amorphous SiO₂ layer between (001)-oriented TiN electrodes with an additional 1.7 oxygen atoms per square nanometre, interstitial O (1.8 Å into the amorphous SiO2 from the electrode's outer plane; nearest its centre are O at 0.0 Å, Si at 1.6 Å and Ti at 1.8 Å) in a stack
functional: PBEsol on r2SCAN geometries
remark: atoms' shifts narrowly missed their lab check; one small model of the interface
initial-state ΔBE(N 1s) due to the defect (avg. of 2 atoms, 2.9 Å from defect center): -0.05 eV
initial-state N 1s XPS shift produced by the defect at a single atomic site 3.1 Å from its center: -0.13 eV
initial-state O 1s XPS shift produced by the defect at a single atomic site 3.2 Å from its center: 0.01 eV
initial-state Ti 2p XPS shift produced by the defect at a single atomic site 3.3 Å from its center: 0.04 eV
initial-state Ti 2p XPS shift produced by the defect at a single atomic site 3.4 Å from its center: 0.05 eV
initial-state Ti 2p XPS shift produced by the defect at a single atomic site 3.7 Å from its center: 0.02 eV

Si₃N₄/Al₀.₂₅Ga₀.₇₅N (polar faces), N dangling bond (backed by two Si and one Al) (charge -1; 1.1 Å into the amorphous Si3N4 from the interface at the metal face (0001) of Al0.25Ga0.75N; nearest its centre are N at 0.0 Å, Si at 1.7 Å and Si at 1.7 Å) in a stack
functional: PBEsol on HSE06 geometries
remark: atoms' shifts narrowly missed their lab check; one small model of the interface
defect-induced N 1s core-level binding energy shift (initial-state approximation, single atom at 3.5 Å from the defect centre, lower-valued of 2 groups there): -0.51 eV
defect-induced initial-state N 1s binding-energy shift for one atom 3.5 Å from the defect center (higher-valued of 2 site types at that distance): -0.37 eV